WSeTe, Se_Te (q = 0) center in a sheet, under +1.2% of biaxial strain in its plane, 36-atom cell by GGA-PBEsol → height between the outermost atoms 3.536 Å, mean outward shift of the defect site's first shell of neighbours -0.018 Å, largest shift of a host atom 0.068 Å
BiSbSTe2, As_Te center (next to 3 Sb) in a sheet, 7.14% As by GGA-PBEsol → height between the outermost atoms 6.990 Å, mean distance from the doped site to its 3 nearest neighbours 2.714 Å, change in area per atom -1.130 %
ZrSe3 (P21/m, no. 11), 2D sheet, 2 layers by PBE+D3(BJ) → height between the outermost atoms 15.50 Å, mean spacing of the layers 9.273 Å
TiHfS2Se2, Bi_Hf center in a sheet, 16.7% Bi by GGA-PBE → height between the outermost atoms 3.138 Å, mean distance from the doped site to its 6 nearest neighbours 2.810 Å, change in area per atom 1.612 %
MoTe2, Sb_Te center in a sheet, 7.14% Sb by GGA-PBEsol → height between the outermost atoms 3.804 Å, mean distance from the doped site to its 3 nearest neighbours 2.764 Å, change in area per atom -1.155 %
Sb2Se2Te, Vac_Se (q = 0) center (3-fold site) in a sheet, under -1.5% of biaxial strain in its plane, 35-atom cell by GGA-PBE → height between the outermost atoms 7.080 Å, mean outward shift of the defect site's first shell of neighbours -0.098 Å, largest shift of a host atom 0.129 Å
TaHfSe4, Bi_Se center (next to 2 Hf and 1 Ta) in a sheet, 4.17% Bi by GGA-PBE → height between the outermost atoms 3.768 Å, mean distance from the doped site to its 3 nearest neighbours 2.994 Å, change in area per atom 0.046 %
GeSe2, Al substituting for Ge in a sheet, 12.5% Al by GGA-PBE → height between the outermost atoms 3.150 Å, mean distance from the doped site to its 4 nearest neighbours 2.429 Å, change in area per atom -1.252 %
Bi2SnTe4, I_Te center (6-fold site) in a sheet, 6.25% I by GGA-PBEsol → height between the outermost atoms 11.20 Å, mean distance from the doped site to its 6 nearest neighbours 3.300 Å, change in area per atom 1.691 %
HSnPO3 (Cc), sheet, 1 layer by r²SCAN+rVV10 → height between the outermost atoms 4.602 Å, lattice constant a 4.557 Å, lattice constant b 6.014 Å
GaTe, Te_Ga (q = 0) center (site 3 of 3) in a sheet, 36-atom cell by GGA-PBE → height between the outermost atoms 5.459 Å, mean outward shift of the defect site's first shell of neighbours 0.359 Å, largest shift of a host atom 0.613 Å
Ge2SSe, neutral S vacancy in a sheet, 36-atom cell by GGA-PBEsol → height between the outermost atoms 2.646 Å, mean outward shift of the defect site's first shell of neighbours -0.388 Å, largest shift of a host atom 0.608 Å
Cd2AsPSe6, neutral Se-on-Cd antisite (site 2 of 2) in a sheet, 30-atom cell by GGA-PBEsol → height between the outermost atoms 3.711 Å, mean outward shift of the defect site's first shell of neighbours 0.091 Å, largest shift of a host atom 0.646 Å
SnO, In_Sn center in a sheet, 25% In by GGA-PBEsol → height between the outermost atoms 2.317 Å, mean distance from the doped site to its 4 nearest neighbours 2.215 Å, change in area per atom 2.387 %
NaHS, film, in (100) orientation,, about 11 Å thick (on the ordered crystal's own axes), with Li for the outermost Na by GGA-PBEsol → height between the outermost atoms 9.147 Å, distance from a replaced site to the nearest atom of the rest of the film 2.421 Å
PtSe2, Vac_Se (q = 0) center in a sheet, 36-atom cell by GGA-PBE → height between the outermost atoms 2.645 Å, mean outward shift of the defect site's first shell of neighbours -0.012 Å, largest shift of a host atom 0.068 Å